Computed values

Sn2WCrS8, sheet, +1.5% biaxial strain in its plane
functional: DFT (PBEsol)
mean distance to the closest neighbouring atom: 2.285 Å
distance between the outermost atomic planes: 8.889 Å
minimum first-shell distance around Sn: 2.500 Å
maximum first-shell bond length around tin: 2.524 Å

sodium manganese dioxide (NaMnO2) [P-1, no. 2], +1% uniaxial strain along [001], other dimensions held
functional: DFT (PBE)
mean distance to the closest neighbouring atom: 2.035 Å
minimum first-shell distance around O: 1.920 Å
maximum first-shell bond length around oxygen: 1.928 Å

intermetallic LiIr [P-6m2, no. 187], +6.75% shear strain between [0001] and [11-20]
functional: DFT (PBEsol)
mean distance to the closest neighbouring atom: 2.596 Å
minimum first-shell distance around Ir: 2.596 Å
maximum first-shell bond length around iridium: 2.742 Å

AlInSTe2, atomically thin sheet
functional: DFT (PBE)
mean distance to the closest neighbouring atom: 2.722 Å
distance between the outermost atomic planes: 6.688 Å
unit cell dimension a: 3.924 Å
mean bond length between the Al site and its 3 nearest neighbours: 2.463 Å

intermetallic Hg3Bi2 [P-3m1, no. 164], on the lattice of Au3Bi2
functional: DFT (PBE)
mean distance to the closest neighbouring atom: 2.929 Å

HfSSe, atomically thin sheet, +3.2% uniaxial strain along a shortest lattice vector
functional: DFT (PBEsol)
mean distance to the closest neighbouring atom: 2.561 Å
distance between the outermost atomic planes: 2.968 Å
minimum first-shell distance around Hf: 2.518 Å
maximum first-shell bond length around hafnium: 2.679 Å
in-plane lateral strain: -0.649 %

A15 GaMo3, +1.5% uniaxial strain along [001], other dimensions held
functional: r2SCAN meta-GGA
mean distance to the closest neighbouring atom: 2.552 Å
minimum first-shell distance around Mo: 2.467 Å
maximum first-shell bond length around molybdenum: 3.058 Å

hafnium zirconium selenide (HfZrSe4), atomically thin sheet, on the lattice of HfZrS4
functional: r2SCAN meta-GGA
mean distance to the closest neighbouring atom: 2.650 Å
distance between the outermost atomic planes: 3.225 Å
mean bond length between the Se site and its 3 nearest neighbours: 2.658 Å

TaNb3P4 [Pmm2], +2.4% biaxial strain in the (010) plane, other dimensions held
functional: r2SCAN meta-GGA
mean distance to the closest neighbouring atom: 2.573 Å
minimum first-shell distance around Ta: 2.562 Å
maximum first-shell bond length around tantalum: 2.576 Å

Sr2Pd5Cd5 [P-6m2], +2.4% biaxial strain in the (0001) plane, other dimensions held
functional: DFT (PBE)
mean distance to the closest neighbouring atom: 2.912 Å
minimum first-shell distance around Pd: 2.778 Å
maximum first-shell bond length around palladium: 3.058 Å

InBN2 [P3m1], on the lattice of GaBN2
functional: DFT (PBEsol)
mean distance to the closest neighbouring atom: 1.611 Å
mean bond length between the In site and its 4 nearest neighbours: 1.952 Å

zinc-blende mercury selenide [F-43m, no. 216], on the lattice of CdSe
functional: DFT (PBE)
mean distance to the closest neighbouring atom: 2.684 Å
mean bond length between the Hg site and its 4 nearest neighbours: 2.684 Å

Bi4Se3Te3, atomically thin sheet
functional: DFT (PBE)
mean distance to the closest neighbouring atom: 2.981 Å
distance between the outermost atomic planes: 7.441 Å
unit cell dimension a: 4.310 Å
lattice parameter b: 7.467 Å
average distance from the Se site to the atoms in its nearest-neighbour shell: 3.018 Å

Nb2Ti3CN4 [R3m, no. 160], +2% uniaxial strain along [0001], other dimensions held
functional: DFT (PBEsol)
mean distance to the closest neighbouring atom: 2.150 Å
minimum first-shell distance around N: 2.107 Å
maximum first-shell bond length around nitrogen: 2.211 Å

intermetallic Gd2CoGa4Al4 [P4/mmm, no. 123], +1.2% shear strain between [110] and [001]
functional: DFT (PBE)
mean distance to the closest neighbouring atom: 2.744 Å
minimum first-shell distance around Co: 2.481 Å
maximum first-shell bond length around cobalt: 2.501 Å

Mo4S5Te3 [Pm, no. 6], +3% uniaxial strain along [010], other dimensions held
functional: PBE+D3(BJ)
mean distance to the closest neighbouring atom: 2.481 Å
minimum first-shell distance around Te: 2.687 Å
maximum first-shell bond length around tellurium: 2.715 Å

intermetallic Ag5CuIn2 [Pmm2, no. 25], +3.6% shear strain between [100] and [001]
functional: DFT (PBE)
mean distance to the closest neighbouring atom: 2.879 Å
minimum first-shell distance around Ag: 2.876 Å
maximum first-shell bond length around silver: 3.041 Å

titanium dioxide (TiO2) [P42/nmc, no. 137], on the lattice of ZrO2
functional: DFT (PBE)
mean distance to the closest neighbouring atom: 1.963 Å
mean bond length between the Ti site and its 4 nearest neighbours: 1.963 Å

copper tungsten sulfide (Cu2WS4), atomically thin sheet, +4% uniaxial strain in its plane, at right angles to a shortest lattice vector, other dimensions held
functional: DFT (PBEsol)
mean distance to the closest neighbouring atom: 2.259 Å
distance between the outermost atomic planes: 2.542 Å
minimum first-shell distance around Cu: 2.310 Å
maximum first-shell bond length around copper: 2.332 Å

B2 RuGa [Pm-3m], on the lattice of RuAl
functional: DFT (PBEsol)
mean distance to the closest neighbouring atom: 2.577 Å
mean bond length between the Ga site and its 8 nearest neighbours: 2.577 Å

V2S3Se [P-6m2, no. 187], +3% biaxial strain in the (0001) plane, other dimensions held
functional: PBE+D3(BJ)
mean distance to the closest neighbouring atom: 2.407 Å
minimum first-shell distance around S: 2.382 Å
maximum first-shell bond length around sulfur: 2.385 Å

2H-tungsten diselenide, -2.25% biaxial strain in the (0001) plane, other dimensions held
functional: PBE+D3(BJ)
mean distance to the closest neighbouring atom: 2.522 Å
minimum first-shell distance around Se: 2.522 Å
maximum first-shell bond length around selenium: 2.522 Å

intermetallic W3Mo4 [R3m, no. 160], +1.5% uniaxial strain along [0001], other dimensions held
functional: DFT (PBEsol)
mean distance to the closest neighbouring atom: 2.724 Å
minimum first-shell distance around W: 2.723 Å
maximum first-shell bond length around tungsten: 2.764 Å

titanium platinum silicide (TiPtSi2) [Pmn21, no. 31], on the lattice of HfPtSi2
functional: DFT (PBEsol)
mean distance to the closest neighbouring atom: 2.584 Å
mean bond length between the Ti site and its 16 nearest neighbours: 3.053 Å